Calculated properties

According to r²SCAN, an unsupported (111) film with a thickness of 1.24 nm, made of Cu in Fm-3m (slab of 6 atomic layers, ordered Cl adlayer (9 atoms/nm²) on the top surface, 300 K, transport along [10-1], projected onto atomic spheres) (remark: the adsorbed atoms are so close that they probably repel and overlap) has a share of the ballistic conductance (on the adsorbed Cl) of 7.6 %, a share of the ballistic conductance (layer 1 from the top) of 13.5 %, a share of the ballistic conductance (layer 2 from the top) of 15.5 %, a share of the ballistic conductance (layer 3 from the top) of 15.8 %, a share of the ballistic conductance (layer 4 from the top) of 16.0 % and a share of the ballistic conductance (layer 5 from the top) of 15.4 %. According to r²SCAN, oxygen trapped by the tungsten vacancy in W2C in P-31m (3 W and 1 C around the oxygen atom) has a shortest O-W distance of 2.00 Å, a shortest O-C distance of 2.31 Å and a distance of O from the nearest ideal W site (a vacated one) of 1.45 Å.